gas-phase Co(acac)2···HN(CH3)2 reactant complex for protolysis to Co(N(CH3)2)(acac) + acetylacetone, quartet; Hacac: acetylacetone (enol), acac: acetylacetonate / ωB97X-D3(BJ) / distance between the Co and O atoms whose bond is broken in the reaction: 1.99 Å / Co-O MBO (bond broken on reaction): 0.84 / distance between the H and N atoms whose bond is broken in the reaction: 1.02 Å / H-N MBO (bond broken on reaction): 0.95 / d(Co–N) for the bond formed by the reaction: 2.13 Å / Co–N Mayer BO (bond made in the reaction): 0.36